Computed values

DFT (r2SCAN) predicts that SrDy2O4 (Pnma) has a shear modulus of 69 GPa and a Young's modulus of 175 GPa.
DFT (LDA) gives Mo3C2 (C2/m) a density of 9.24 g/cm³, an energy above competing phases of 96 meV/atom and a states at Fermi level of 0.57 per eV per atom.
r2SCAN, from the optical spectrum predicts that Y5Sn2Te5 (I4/mmm) has a plasma energy of the free electrons of 4.17 eV.
DFT (r2SCAN) predicts that CsNdW2O8 (C2/c) has a volume of 14.4 Å³ per atom.